At the LAK level, CuPt (P4/mmm) (remark: doubtful: the cell and its end members may not have kept one structure) shows a mixing energy relative to Cu and Pt in the Fm-3m structure of -196.8 meV atom⁻¹.